Computed values

crystal & symmetry & method & computed band gap [eV] \\
\hline
Cd2ZnTe3 & P3m1 & HSE06@PBE & 1.3 \\